Simulation summary

compound & system & theory & length of the shortest adsorbate-to-surface W-Pd bond [Å] \\
\hline
WCl5 adsorbed on bare Pd(111) & coverage 0.95 per nm², intact & rev-vdW-DF2 & 2.63 \\